Computed values

We ran strained cells' stresses (r2SCAN) on AlInCu₂Se₂S₂ in C2 and found that its longitudinal elastic modulus (AMSET input) is 111 GPa.